Simulation summary

[r2SCAN meta-GGA] cubic NbO6Rb2Sb in Fm-3m, No. 225: bulk modulus = 180 GPa
[DFT (PBE)] rutile O2Ti in P4_2/mnm, No. 136: bulk modulus = 211 GPa [experiment: bulk modulus 210 GPa (rutile)]
[DFT (PBEsol)] BaK2S2 in P-3m1: bulk modulus = 28 GPa
[DFT (PBEsol)] tetragonal HfO6Sr2Zr in P4/m, No. 83: bulk modulus = 160 GPa
[PET-MAD-S 1.6 (machine-learned potential)] CdZn3S3Se in Pm: bulk modulus = 67 GPa
[optB88-vdW] WReSe4 in P-6m2: bulk modulus = 37 GPa
[vdW-DF] tetragonal LiNiO2 in P4/mmm, No. 123: bulk modulus = 150 GPa
[WC] vacancy-ordered double perovskite Cs2I6Pd: bulk modulus = 16 GPa